Calculated properties

initially bare β-Si3N4(10-10), after replacing 2 N by 3 O at 2.3 places per nm², reaction 2 N(surface) + 3/2 O2(g) → 3 O(surface) + N2(g), 1.32 nm² cell by rev-vdW-DF2//r2SCAN+rVV10 (remark: not checked against measurements; a rebuilt layer, which a real surface needn't reach) → average ΔE of reaction over the coverage range from zero to the present coverage -12.37 eV
initially bare W(110), after adsorbing 10.6 O per nm², reaction 1/2 O2(g) → O(surface), 0.85 nm² cell by rev-vdW-DF2//r2SCAN+rVV10 (remark: r2SCAN+rVV10 missed its lab check) → average ΔE of reaction over the coverage range from zero to the present coverage -4.21 eV, ΔEr averaged over the coverage interval starting at 7.1 nm⁻² and ending at this coverage -3.94 eV
Cu(111) surface carrying 4.6 adsorbed oxygen atoms per nm², with no termination before adsorption, reaction H2O(g) → O(surface) + H2(g), surface unit cell of 0.66 nm² by rev-vdW-DF2//r2SCAN+rVV10 (remark: r2SCAN+rVV10 missed its lab check) → average ΔE of reaction over the coverage range from zero to the present coverage 0.76 eV
Mo(110), with half a layer of O in threefold hollows (2×1), after adsorbing 3.6 F per nm², reaction 1/2 F2(g) → F(surface), 1.12 nm² cell by RPBE//r2SCAN+rVV10 (remark: r2SCAN+rVV10 missed its lab check) → average ΔE of reaction over the coverage range from zero to the present coverage -3.35 eV
Si(110), with one H on each top Si atom, after adsorbing 0.8 HF per nm², reaction HF(g) → HF(surface, split or whole), 1.25 nm² cell by HSE06//r2SCAN+rVV10 (remark: r2SCAN+rVV10 missed its lab check on metals; a rebuilt layer, which a real surface needn't reach) → average ΔE of reaction over the coverage range from zero to the present coverage -0.52 eV
Si0.5Ge0.5(100)-(2×1) surface with one H on each dimer atom, after F has replaced 3.3 H per nm², reaction H(surface) + HF(g) → F(surface) + H2(g), surface unit cell of 1.23 nm² by RPA@PBEsol//r2SCAN+rVV10 (remark: r2SCAN+rVV10 missed its lab check on metals; one random arrangement of the alloy) → average ΔE of reaction over the coverage range from zero to the present coverage -0.96 eV
a-HfO2 (initially 6.7 OH/nm²) with 0.8 OH/nm² replaced by F, reaction OH(surface) + HF(g) → F(surface) + H2O(g), surface unit cell of 1.20 nm² by r2SCAN+rVV10 (remark: not checked against measurements; one patch of a glass that a learned potential made) → average ΔE of reaction over the coverage range from zero to the present coverage -0.75 eV
(10-10)-oriented wurtzite ZnO with 1.5 HF/nm² adsorbed on a previously adsorbate-free surface, reaction HF(g) → HF(surface, split or whole), surface unit cell of 1.34 nm² by HSE06//r2SCAN+rVV10 (remark: not checked against measurements) → average ΔE of reaction over the coverage range from zero to the present coverage -1.61 eV, ΔEr averaged over the coverage interval starting at 0.7 nm⁻² and ending at this coverage -1.88 eV